{"formula": "amorphous InGaZnO4 with a low mass density of 5.53 g cm⁻³", "case": "O atom (bonded to 1 In and 3 Zn; 3.59 Å from the defect) at interstitial H (charge -1; as a hydroxyl; nearest metals Zn at 2.5 Å, Zn at 2.5 Å, Zn at 2.7 Å, Zn at 3.2 Å and Zn at 3.6 Å)", "xc": "LAK on r2SCAN geometries", "remark": "such values missed their lab check; a learned potential made the glass; it may ionize in a larger cell; metals trap two of the electrons, and in HSE06 such forms are almost never as stable as charge +1; includes a lasting rearrangement of the glass", "¹⁷O QCC (C_Q) [MHz]": -1.13}